{"compound": "zincblende CdSe", "system": "biaxially strained by +2% in the (001) plane", "observed": "unstrained CdSe (zincblende, F-43m): band gap 1.7 eV (300 K)", "method": "r²SCAN+rVV10", "computed energy band gap [eV]": 0.88}